formula, case, method, highest stable charge state [e], lowest stable charge state [e]
luzonite-type AlAs4Ga3, "Ta on the Al site (TaAl), an ordered alloy", r2SCAN with HSE06 band edges, 2, 0.00